First-principles data

dissociative electron ionisation of an isolated CCl2Br2 molecule into CClBr2⁺, atomic chlorine and 2 outgoing electrons; B2GP-PLYP-D3(BJ)//ωB97X-D3(BJ) (remark: this method's mean absolute error is over its lab check's limit); thermochemical threshold energy at 0 K: 10.65 eV
a-Al2O3 with an OH site density of 7.2 sites/nm², reaction C5HF6O2* + H2 → Hhfac + H* at a full inhibitor layer of hexafluoroacetylacetone (enol) (bound by Hhfac + OH* → C5HO2F6* + H2O; 2.7 per nm²), 1.11 nm² cell; HSE06-D3(BJ)//r²SCAN+rVV10 (remark: r2SCAN+rVV10 missed its lab check on layers' densities and losses; one patch of a glass that a learned potential made; the slab has a lower form); transition-state energy (relative to the separated reactants): 1.59 eV; largest barrier from a minimum on the path itself: 1.43 eV; reaction energy (from the separated reactants to the adsorbed products): 1.51 eV; reaction energy (from the separated reactants to the separated products): 1.80 eV; desorption energy of the gaseous product: 0.29 eV
Br-passivated 2×1 Si(100) surface with each dimer atom capped by a single Br, one impact of a neutral 50 eV Ar atom, incident at 75° from the normal, on a line that passes 1.68 Å from Br 2.1 Å above the top and 0.29 Å from Br 2.1 Å above the top, slab at 0 K, depths below the host's highest atom, negative above it; r²SCAN molecular dynamics (remark: one trajectory, not a mean); kinetic energy of the projectile (at 124.9 fs): 47.33 eV
adsorbate-free Mo (110) facet, surface Mo atom (bonded to 10 Mo, and to C and Si of the adsorbate; 0.1 Å above the adsorbate-free surface's top heavy atom) beside reacted SiMe3(NMe2) (split into C4H12NSi (on Mo) and CH3 (on Mo)), coverage 0.89 per nm²; PBEsol ΔSCF on r²SCAN+rVV10 geometries (remark: its lab check passed, but had no case like this; other products may be lower); core-level Mo 3d5/2 binding energy (from the Fermi level, calibrated to one measured line): 227.78 eV; core-level Mo 3d5/2 binding-energy shift (relative to the substrate's own line): -0.11 eV
CHC adsorbed on Rh(211) precovered with 5.6 O per nm², 1.07 nm² cell; rev-vdW-DF2 (remark: the search may have missed a lower arrangement of the layer); shortest bond from adsorbate C to surface Rh: 1.99 Å; C-C bond length within the adsorbate: 1.40 Å; C-H bond length within the adsorbate: 1.10 Å
gaseous InCl3(PH3)⁺, doublet, in loosely held pieces, cation of: trichloro(phosphine)indium; ωB97X-D3(BJ) (remark: DFT may falsely share the charge between the ion's pieces); zero-point energy: 0.825 eV; lowest harmonic wavenumber: 38 cm-1; highest harmonic wavenumber: 2588 cm-1
Cu3Au-type Pt3Zn; rev-vdW-DF2 (remark: not checked against measurements); energy of formation: -0.32 eV per atom
amorphous In-Ga-Zn oxide (In:Ga:Zn = 2:3:1), In atom (bonded to 5 O; 2.86 Å from the defect) at interstitial H (charge +1; as a hydroxyl; nearest metals In at 2.7 Å, In at 2.8 Å, In at 2.9 Å, In at 2.9 Å and In at 3.0 Å); HSE06 on r²SCAN geometries (remark: such values missed their lab check, which had only other elements; a learned potential made the glass); quadrupole coupling C_Q of ¹¹⁵In: 336 MHz
MgO, Pb-on-Mg substitution, neutral; HSE06 (partly with r²SCAN force constants) + T-matrix and Boltzmann transport (remark: the same calculation in r2SCAN missed its lab check); threshold defect concentration (lowering the lattice thermal conductivity at 300 K by 10%): 1.1e+19 cm⁻³; threshold defect concentration (lowering the lattice thermal conductivity at 300 K by 50%): 1.8e+20 cm⁻³
4H-SiC, pair made of a C self-interstitial and a C self-interstitial, 4H polytype, charge +1, spin 1/2, about Cs symmetry, nucleus: Si with 4 C at 1.86 to 1.89 Å, 2.8 Å from the atom with the most spin; DD-PBE0 on HSE06 geometries; net spin on the atom (in its Voronoi cell): 0.020 electrons
monoclinic ZrO2(010) between TiN(001) electrodes, N atom (bonded to 5 Ti at 2.06 to 2.15 Å; in the electrode's outer plane) in a stack; r²SCAN ΔSCF (remark: atoms' shifts narrowly missed their lab check; one small model of the interface; the stack has a lower, rebuilt form; the stack's own moments are left out); core-level N 1s binding energy (from the Fermi level, calibrated to one measured line): 396.60 eV; core-level N 1s binding-energy shift (relative to the mean line inside the electrode): -0.43 eV
gaseous Ti(NMe2); ωB97M(2)//PBE0-D3(BJ); energy of the broken-symmetry doublet relative to the quartet: 19.6 kJ/mol
Mo in place of one Ni atom 3.8 Å below the Ni-terminated δ-Ni2Si(100) surface, axes b < a < c; r²SCAN+rVV10 on rescaled rev-vdW-DF2 geometries (remark: the same calculation in rev-vdW-DF2 missed its lab check on pure metals; the clean slab may be magnetic); substitution energy (Mo taken from solid Mo, Ni returned to ferromagnetic solid Ni): 1.48 eV
RuAl in Pm-3m, freestanding 1.9-nm-thick (110)-oriented thin film, 9 atomic layers, with 7.9 N atoms/nm² adsorbed in an ordered layer on the top face, 300 K, current along [001]; DFT-r2SCAN (remark: not checked against measurements); ballistic conductance per width: 25.4 G₀/nm; ballistic conductance per cross-sectional area: 1.04 ×10¹⁵ S/m²; ratio to the bulk's ballistic conductance per area: 0.819; ratio to the bulk's conductivity (at the same constant relaxation time): 0.555
adsorbate-free Cu (111) facet, O atom (bonded to S, and to Cu of the surface) of intact adsorbed MeSO3H, coverage 1.14 per nm²; r²SCAN ΔSCF on r²SCAN+rVV10 geometries (remark: not checked against measurements); core-level O 1s binding-energy shift (relative to O bonded to S in gaseous MeSO3H, after adding the adsorbate-free surface's work function): -1.35 eV; initial-state part of the O 1s shift (relative to O bonded to S in gaseous MeSO3H, after adding the adsorbate-free surface's work function): 1.12 eV; final-state (screening) part of the O 1s shift (relative to O bonded to S in gaseous MeSO3H, after adding the adsorbate-free surface's work function): -2.47 eV
OH-terminated amorphous HfO2 (6.7 nm⁻² initially) after OH-to-F exchange of 3.3 nm⁻², reaction OH(surface) + 1/2 F2(g) → F(surface) + 1/2 O2(g) + 1/2 H2(g), 1.20 nm² cell; HSE06//r²SCAN+rVV10 (remark: not checked against measurements; a rebuilt layer, which a real surface needn't reach; one patch of a glass that a learned potential made); mean reaction energy (from zero up to this coverage): -0.87 eV